First-principles data

Crystal; Case; Functional; Remark; Result
polar orthorhombic (Pca21) HfO2 with Al on 6.25% of the cation sites and compensating vacancies on 1.56% of the O sites; (111) film at -2% biaxial strain, one quasi-random Hf30Al2O63 cell, single domain, axis 1 the long one and 3 along the polarization as counted from fluorite; r2SCAN; "not checked against measurements; the polar phase is strongly distorted"; "second-order elastic constant C11 333 GPa; second-order elastic constant C22 420 GPa; second-order elastic constant C33 428 GPa; second-order elastic constant C23 144 GPa; second-order elastic constant C13 116 GPa; second-order elastic constant C12 137 GPa"
lanthanum- and cerium-doped Pca2_1 HfO2 with the two dopants on 12.5% and 6.25% of the cation sites respectively and 3.12% of the O sites vacant for charge compensation; no applied stress, random alloy modelled by one Hf26La4Ce2O62 SQS, single-domain, axis convention: 1 the longest axis, 3 parallel to P on the fluorite-referenced branch; LDA; "not checked against measurements; the polar phase is strongly distorted"; "second-order elastic constant C11 357 GPa; second-order elastic constant C22 389 GPa; second-order elastic constant C33 383 GPa; second-order elastic constant C23 147 GPa; second-order elastic constant C13 131 GPa; second-order elastic constant C12 146 GPa"
Sr/Hf co-substituted wurtzite GaN with cation-site fractions of 12.5% Sr and 12.5% Hf; σ = 0, monodomain, single SQS configuration, Ga36Sr6Hf6N48; r2SCAN; not checked against measurements; "second-order elastic constant C11 249 GPa; second-order elastic constant C12 119 GPa; second-order elastic constant C13 101 GPa; second-order elastic constant C33 255 GPa; second-order elastic constant C44 67 GPa"
wurtzite GaN with 33.3% In on the cation sublattice; (0001) monodomain film, in-plane biaxial strain -2%, a single quasi-random Ga32In16N48 configuration; LDA; not checked against measurements; "second-order elastic constant C11 332 GPa; second-order elastic constant C12 155 GPa; second-order elastic constant C13 112 GPa; second-order elastic constant C33 376 GPa; second-order elastic constant C44 72 GPa"
Pca2₁ Hf0.5Zr0.5O2 with 6.25% Mg on cation sites, compensated by vacancies on 3.12% of O sites; coherently strained (111) film, +2% biaxial, disorder represented by one Hf15Zr15Mg2O62 quasirandom cell, single ferroelectric domain, 1-axis long, 3-axis parallel to the fluorite-referenced polarization; PBEsol; not checked against measurements; "second-order elastic constant C11 278 GPa; second-order elastic constant C22 349 GPa; second-order elastic constant C33 358 GPa; second-order elastic constant C23 114 GPa; second-order elastic constant C13 82 GPa; second-order elastic constant C12 102 GPa"
wurtzite AlN with 33.3% In on the cation sublattice; (0001) monodomain film, in-plane biaxial strain +2%, a single quasi-random Al32In16N48 configuration; PBEsol; not checked against measurements; "second-order elastic constant C11 281 GPa; second-order elastic constant C12 101 GPa; second-order elastic constant C13 97 GPa; second-order elastic constant C33 271 GPa; second-order elastic constant C44 87 GPa"
wz-GaN with Sc on 33.3% of all cation sites, ordered into alternate cation layers along c; fully relaxed Ga32Sc16N48 supercell, single-domain; HSE06; not checked against measurements; "second-order elastic constant C11 294 GPa; second-order elastic constant C12 128 GPa; second-order elastic constant C13 118 GPa; second-order elastic constant C33 264 GPa; second-order elastic constant C44 72 GPa"
wurtzite AlN with 33.3% Er on the cation sublattice; σ = 0, monodomain, single SQS configuration, Al32Er16N48; r²SCAN+rVV10; not checked against measurements; "second-order elastic constant C11 267 GPa; second-order elastic constant C12 136 GPa; second-order elastic constant C13 125 GPa; second-order elastic constant C33 231 GPa; second-order elastic constant C44 81 GPa"
wurtzite ZnO with Ca on 8.33% of the cation sites; (0001) film at +2% biaxial strain, one quasi-random Zn44Ca4O48 cell, single domain; r2SCAN; not checked against measurements; "second-order elastic constant C11 192 GPa; second-order elastic constant C12 115 GPa; second-order elastic constant C13 101 GPa; second-order elastic constant C33 152 GPa; second-order elastic constant C44 42 GPa"
wurtzite Ga0.75Sc0.25N with 16.7% Lu on the cation sublattice; σ = 0, monodomain, single SQS configuration, Ga28Sc12Lu8N48; PBEsol; not checked against measurements; "second-order elastic constant C11 248 GPa; second-order elastic constant C12 135 GPa; second-order elastic constant C13 121 GPa; second-order elastic constant C33 175 GPa; second-order elastic constant C44 71 GPa"
Ca/Si co-substituted wurtzite GaN with cation-site fractions of 16.7% Ca and 16.7% Si; σ = 0, monodomain, single SQS configuration, Ga32Ca8Si8N48; PBEsol; not checked against measurements; "second-order elastic constant C11 267 GPa; second-order elastic constant C12 118 GPa; second-order elastic constant C13 96 GPa; second-order elastic constant C33 273 GPa; second-order elastic constant C44 72 GPa"
wurtzite Al0.67Sc0.33N with Zn on 8.33% of the cation sites and O on 8.33% of the anion sites; stress-free, one quasi-random Al28Sc16Zn4N44O4 cell, single domain; r²SCAN+rVV10; not checked against measurements; "second-order elastic constant C11 299 GPa; second-order elastic constant C12 156 GPa; second-order elastic constant C13 129 GPa; second-order elastic constant C33 185 GPa; second-order elastic constant C44 100 GPa"
wurtzite Al0.75Sc0.25N carrying Mg on the cation sublattice at 2.08% site occupancy and O on the anion sublattice at 2.08% site occupancy; σ = 0, monodomain, single SQS configuration, Al35Sc12MgN47O; PBEsol; not checked against measurements; "second-order elastic constant C11 307 GPa; second-order elastic constant C12 144 GPa; second-order elastic constant C13 128 GPa; second-order elastic constant C33 218 GPa; second-order elastic constant C44 97 GPa"
polar orthorhombic (Pca21) Hf0.5Zr0.5O2 with Al on 6.25% of the cation sites, Si on 3.12% of the cation sites and compensating vacancies on 1.56% of the O sites; stress-free, one quasi-random Zr15Hf14Al2SiO63 cell, single domain, axis 1 the long one and 3 along the polarization as counted from fluorite; r2SCAN; "not checked against measurements; the polar phase is strongly distorted"; "second-order elastic constant C11 272 GPa; second-order elastic constant C22 386 GPa; second-order elastic constant C33 390 GPa; second-order elastic constant C23 135 GPa; second-order elastic constant C13 79 GPa; second-order elastic constant C12 112 GPa"
Si-doped wurtzite AlN with Si on 6.25% of cation sites and charge-compensating vacancies on 2.08% of cation sites; (0001) monodomain film, in-plane biaxial strain -3%, a single quasi-random Al44Si3N48 configuration; r2SCAN; not checked against measurements; "second-order elastic constant C11 455 GPa; second-order elastic constant C12 180 GPa; second-order elastic constant C13 107 GPa; second-order elastic constant C33 458 GPa; second-order elastic constant C44 107 GPa"
wurtzite ZnO with 4.17% Ca on the cation sublattice; σ = 0, monodomain, single SQS configuration, Zn46Ca2O48; PBEsol; not checked against measurements; "second-order elastic constant C11 197 GPa; second-order elastic constant C12 121 GPa; second-order elastic constant C13 109 GPa; second-order elastic constant C33 201 GPa; second-order elastic constant C44 35 GPa"